Calculated properties

| Crystal | Case | Theory | Remark | kt2 (electromechanical coupling) [%] |
|---|---|---|---|---|
| Ga-doped wurtzite ZnO with Ga on 12.5% of cation sites and charge-compensating vacancies on 6.25% of cation sites | fully relaxed, single Zn₃₉Ga₆O₄₈ SQS | DFT (LDA) | not checked against measurements | 9.7 |
| w-GaN with 2.08% P on the anion sublattice | unstrained Ga₄₈PN₄₇ supercell | DFT-HSE06 | not checked against measurements | 1.5 |
| Mn-doped wurtzite ZnO with Mn on 16.7% of cation sites | fully relaxed, single Zn₄₀Mn₈O₄₈ SQS | DFT-HSE06 | not checked against measurements | 7.6 |
| Cd-doped wurtzite ZnO with Cd on 8.33% of cation sites | (0001) layer biaxially strained by -2%, one Zn₄₄Cd₄O₄₈ quasirandom cell, no configurational averaging | DFT-r2SCAN | not checked against measurements | 5.1 |